Simulation summary

r2SCAN+U gives Li3MnO2F2 in Cmmm a magnetization M of 0.00 μB/atom.
DFT-r2SCAN gives cubic Be4CuFe in #216 a magnetization M of 0.00 μB/atom.
DFT-r2SCAN predicts that orthorhombic NbLi2KO4 in #40 has a magnetization M of 0.00 μB/atom.
DFT-PBE predicts that tetragonal Au5Mg3Gd2 in #87 has a magnetization M of 1.43 μB/atom.